Computed values

formula; case; theory; remark; M–O chain-axis lattice parameter [Å]; lattice parameter along the halogen-bridged axis [Å]; vertical centre-to-centre distance between the highest and lowest atoms [Å]; metal–metal dimerization (long minus short M–M distance across the halogen bridges) [Å]; in-plane 2D electric polarization [pC/m]; mean effective charge of a metal cation over its polar off-centre shift [e]
NbOI2-structured monolayer NbOBr2; ε_chain = +2%, other axis fixed, relaxed from a polar start; r2SCAN; not checked against measurements; 3.963; 7.033; 4.19; 1.005; 197; 8.9